Simulation summary

Ag3As2O8 in P-1, no. 2 | r2SCAN meta-GGA | arsenic electric field gradient (Vzz) 6.79 ×10²¹ V/m² | EFG asymmetry parameter η at the As site 0.99 | magnitude of CQ(As) 51.1 MHz | highest pure quadrupole resonance frequency of arsenic 29.4 MHz
Eu(OH)Br in C2/m | r2SCAN meta-GGA | mean Eu Bader volume 20.5 Å³ | mean O Bader volume 17.2 Å³ | mean H Bader volume 3.0 Å³ | mean Br Bader volume 39.3 Å³
Bi2LuNaCs2 in Ibam, no. 72 | r²SCAN shifted to the HSE06 gap+SOC | calculated energy difference ΔE (absorption onset minus band gap) 0.53 eV | energy at which direct absorption first reaches 10 per micrometre 2.02 eV | optical absorption coefficient for vertical transitions at a wavelength of 589 nm 16 per μm | ideal solar conversion efficiency of a 0.5 micron thick PV cell without phonon-assisted absorption 18.6 %
Pd9Ca2Ba in R-3m, no. 166 | r2SCAN meta-GGA | rigidity modulus 37.4 GPa | E 101 GPa | Poisson's ratio 0.35 | volumetric mass density 8.58 g/cm³ | incompressibility K 109 GPa | universal anisotropy 0.33
CaAsP in C2, no. 5 | r²SCAN shifted to the HSE06 gap | RI at 589 nm (vibration direction 48° from a) 3.61 | RI at 589 nm (24° from the c axis) 3.92 | refractive index at 589 nm for light polarized along b 4.12
NpB2O6 in C2, no. 5 | r²SCAN+rVV10 | total magnetic moment per atom 0.00 μB per atom
In4Sr3Ge2 in C2/m, no. 12 | r2SCAN meta-GGA | product of resistivity and electron mean free path along the least favourable axis 151 ×10⁻¹⁶ Ω m²
Bi2Pd8Sb in C2/m, no. 12 | r2SCAN meta-GGA | unscreened Drude plasma frequency ħω_p 4.35 eV | lowest unscreened intraband plasma energy over electric-field directions 3.57 eV | Q_LSP (−ε′/ε″) at 633 nm 0.36 | solar absorptivity of the opaque material 37 % | luminous transmittance T_lum for a 10 nm thin film 26 % | hyperbolic bandwidth 0.00 eV
ScTiRu2 in Fm-3m | r2SCAN meta-GGA | ε″ (interband, 3 eV) 28 | ε″ (interband, 5 eV) 15
ZrCu4Al in P6/mmm | r2SCAN meta-GGA | magnitude of CQ(Cu) 22.7 MHz | highest pure quadrupole resonance frequency of copper 11.3 MHz | aluminum electric field gradient (Vzz) -2.74 ×10²¹ V/m² | EFG asymmetry parameter η at the Al site 0.00 | magnitude of CQ(Al) 9.72 MHz | highest pure quadrupole resonance frequency of aluminum 2.92 MHz
Ba4InSn3 in Pmm2 | r2SCAN meta-GGA | formation energy per atom -0.79 eV per atom
KNaCe2Br8 in P2/m | r²SCAN+U | magnitude of CQ(Na) 1.88 MHz | highest pure quadrupole resonance frequency of sodium 0.950 MHz